First-principles data

Calculations on BaSr3 in Fm-3m with DFT (PBEsol) yield a DOS near E_F (about ±0.4 eV) of 1.366 states/eV per atom. Calculations on the (11-20) facet of NiCoSi4 in R-3m (7.5 Å slab) with AM05 (remark: doubtful: it includes the strain energy of another functional's geometry) yield a surface formation energy of 1.76 J m-2.